Simulation summary

Within PBE, HfZr2N3 [P-3m1] (+1% uniaxial strain along [11-20]) is found to have a density of states within about 0.4 eV of the Fermi level of 0.267 states/eV per atom, an energy relative to the unstrained cell of 1.543 meV/atom and a uniaxial stress, positive in tension of 4.201 GPa. Within PBEsol, ordered Hf2.5Zr2.5Pt3 [Amm2, no. 38] (+0.5% biaxial strain parallel to (001)) is found to have a density of states within about 0.4 eV of the Fermi level of 0.963 states/eV per atom, an energy relative to the unstrained cell of 0.582 meV/atom and a mean in-plane stress, positive in tension of 1.123 GPa. Co9Mg5As7 [P-6, no. 174] (fixed Mg5Co9P7 cell) was studied in PBEsol, where its density of states within about 0.4 eV of the Fermi level equals 0.625 states/eV per atom. spinel Rh2CuSe4 (-0.8% biaxial strain parallel to (001)) was studied in r2SCAN, where its density of states within about 0.4 eV of the Fermi level equals 0.444 states/eV per atom, its energy relative to the unstrained cell equals 1.198 meV/atom and its mean in-plane stress, positive in tension equals -1.154 GPa. ordered Sb2Se0.75Te0.25 [P3m1, no. 156] (-3.6% biaxial strain parallel to (0001)) was studied in PBEsol, where its density of states within about 0.4 eV of the Fermi level equals 0.398 states/eV per atom, its energy relative to the unstrained cell equals 17.36 meV/atom and its mean in-plane stress, positive in tension equals -2.782 GPa. monoclinic CoSb2 (-2.4% strain applied along the [100] axis) was studied in PBEsol, where its density of states within about 0.4 eV of the Fermi level equals 0.273 states/eV per atom, its energy relative to the unstrained cell equals 6.079 meV/atom and its uniaxial stress, positive in tension equals -4.114 GPa. Within LDA, WVO5 [Pmn2_1, no. 31] (-1.2% biaxial strain parallel to (001)) is found to have a density of states within about 0.4 eV of the Fermi level of 0.250 states/eV per atom, a spin polarisation near the Fermi level of 61.20 % and a largest spin moment on one atom of 0.711 μB. Within PBE, NiPtSi4 [R-3m, no. 166] is found to have a density of states within about 0.4 eV of the Fermi level of 0.271 states/eV per atom. TaMo3S6Te2 [P-6m2] was studied in LDA, where its density of states within about 0.4 eV of the Fermi level equals 0.232 states/eV per atom. Within PBEsol, Ti6TaHfSi8 [Pmm2, no. 25] is found to have a density of states within about 0.4 eV of the Fermi level of 0.588 states/eV per atom. Within PBEsol, TiZr2HfSe8 [R3m, no. 160] (P = 6 GPa) is found to have a density of states within about 0.4 eV of the Fermi level of 0.411 states/eV per atom. WTaSe4 [P-3m1, no. 164] (-0.5% biaxial strain parallel to (0001)) was studied in LDA, where its density of states within about 0.4 eV of the Fermi level equals 0.360 states/eV per atom. Within r2SCAN, ZnGa4 [Ccce] (on the lattice of AuGa4) (remark: doubtful) is found to have a density of states within about 0.4 eV of the Fermi level of 0.331 states/eV per atom. Within optB88-vdW, WMo3Te8 [Pm] (at 4 GPa) is found to have a density of states within about 0.4 eV of the Fermi level of 0.345 states/eV per atom. Within r2SCAN, Ni5Pt4Fe2Mn [Pmm2, no. 25] is found to have a density of states within about 0.4 eV of the Fermi level of 0.521 states/eV per atom, a spin polarisation near the Fermi level of -39.69 % and a largest spin moment on one atom of 3.655 μB. RuFe2Pt [P4/mmm] (+1.6% uniaxial strain along [110]) was studied in PBEsol, where its density of states within about 0.4 eV of the Fermi level equals 1.008 states/eV per atom, its largest spin moment on one atom equals 2.574 μB, its energy relative to the unstrained cell equals 2.342 meV/atom and its uniaxial stress, positive in tension equals 3.859 GPa.